Calculated properties

r2SCAN run on intermetallic Ag4Al3 (R3, rhombohedral), neutral silver on the aluminum site, 28-atom supercell, Ag-rich conditions finished: formation enthalpy = -0.34 eV
PBEsol run on Hf3Zr3CN5 (Pmm2), neutral N vacancy (site 5 of 5), 24-atom cell, from the pure elements finished: formation enthalpy = 3.27 eV
LDA run on Cd4Zn4Se7Te (Pm, monoclinic), neutral tellurium on the cadmium site (site 2 of 4), 32-atom supercell, elemental reference states (remark: doubtful: it includes the strain energy of another functional's geometry) finished: formation enthalpy = 2.47 eV
vdW-DF-cx run on magnesium cadmium zinc selenide (MgCd3Zn2Se6) (P3m1, trigonal), neutral zinc on the cadmium site (site 1 of 3), 48-atom supercell, elemental reference states (remark: doubtful: it includes the strain energy of another functional's geometry) finished: formation enthalpy = -0.19 eV
SevenNet-l3i5 (machine-learned potential) run on Ti8PdNi3 (P4/mmm), neutral Pd-on-Ti antisite (site 2 of 4), 48-atom cell, from the pure elements finished: formation enthalpy = -1.08 eV
MACE-MPA-0 (machine-learned potential) run on intermetallic TiAgAl2 (I-4m2, tetragonal), neutral silver on the aluminum site (site 1 of 2), 36-atom supercell, elemental reference states finished: formation enthalpy = 1.06 eV
r2SCAN run on SnGe5Si8 (Cm, monoclinic), neutral missing germanium atom (next to 3 Si and 1 Sn), 42-atom supercell, elemental reference states finished: formation enthalpy = 2.17 eV
PBEsol run on Cs4Ag2PBi (Amm2, orthorhombic), neutral missing bismuth atom, 32-atom supercell, elemental reference states finished: formation enthalpy = 2.68 eV
HSE06 run on HfTi4C5 (I4/mmm), neutral Ti vacancy (site 2 of 2), 50-atom cell, from the pure elements (remark: doubtful: it includes the strain energy of another functional's geometry) finished: formation enthalpy = 10.29 eV
MS-PBEl run on Au5AgGa2 (I4/mcm), neutral Ga vacancy, 32-atom cell, from the pure elements (remark: doubtful: it includes the strain energy of another functional's geometry) finished: formation enthalpy = 0.36 eV
MACE-MPA-0 (machine-learned potential) run on intermetallic Zr4Ag (I4/mmm, tetragonal), neutral carbon interstitial defect, 25-atom supercell, Zr-rich conditions finished: formation enthalpy = -1.47 eV
HSE06+D3(BJ) run on hafnium tantalum titanium selenide (HfTaTi2Se8) (Cm, monoclinic), neutral missing selenium atom (site 4 of 8), 36-atom supercell, elemental reference states (remark: doubtful: it includes the strain energy of another functional's geometry) finished: formation enthalpy = 2.85 eV
rev-vdW-DF2 run on Sn2PtS4Se2, neutral missing tin atom (next to 3 S and 3 Se) in a sheet, 27-atom supercell, elemental reference states (remark: doubtful: it includes the strain energy of another functional's geometry) finished: formation enthalpy = 2.57 eV
PET-MAD-S 1.6 (machine-learned potential) run on Y4AsP2 (P21/m, monoclinic), neutral missing phosphorus atom, 28-atom supercell, elemental reference states finished: formation enthalpy = 3.96 eV
r2SCAN run on intermetallic Mg2Sc3Ag3 (P-1, triclinic), neutral silver on the magnesium site, 32-atom supercell, elemental reference states finished: formation enthalpy = -0.18 eV
PET-OMat-S (machine-learned potential) run on MoMn2Al (Fm-3m), neutral Mn-on-Mo antisite, 32-atom cell, from the pure elements finished: formation enthalpy = 0.19 eV
PET-OMat-S (machine-learned potential) run on hafnium palladium nickel silicide (Hf2PdNiSi4) (Pm, monoclinic), neutral nickel on the palladium site, 32-atom supercell, elemental reference states finished: formation enthalpy = 0.25 eV
OFR2 run on intermetallic Ta3WCu4Al4 (Cm, monoclinic), neutral missing tantalum atom (next to 5 Al, 7 Cu, 3 Ta and 1 W), 36-atom supercell, elemental reference states (remark: doubtful: it includes the strain energy of another functional's geometry) finished: formation enthalpy = 3.60 eV
optB88-vdW run on ruthenium cobalt nickel silicide (RuCoNi2Si8) (I4/mmm, tetragonal), neutral nickel on the silicon site (site 2 of 2), 24-atom supercell, elemental reference states (remark: doubtful: it includes the strain energy of another functional's geometry) finished: formation enthalpy = 0.48 eV
SevenNet-l3i5 (machine-learned potential) run on intermetallic Mg4LaZn8 (C2/m, monoclinic), neutral missing zinc atom (site 2 of 4), 26-atom supercell, elemental reference states finished: formation enthalpy = 0.74 eV
r²SCAN+rVV10 run on Ta4CoAl (P4/mcc), neutral Co-on-Al antisite, 24-atom cell, from the pure elements finished: formation enthalpy = 0.48 eV
r²SCAN+SOC run on Cu2GeTe3 (Cc, monoclinic), neutral missing tellurium atom (site 3 of 3), 36-atom supercell, elemental reference states (remark: doubtful: it includes the strain energy of another functional's geometry) finished: formation enthalpy = 1.64 eV
r2SCAN run on CuGeF6 (P-1, triclinic), neutral missing fluorine atom (site 2 of 3), 32-atom supercell, elemental reference states finished: formation enthalpy = 3.79 eV
r2SCAN run on intermetallic CaMg14Zr (P4/mmm, tetragonal), neutral missing magnesium atom (site 2 of 5), 32-atom supercell, elemental reference states finished: formation enthalpy = 0.95 eV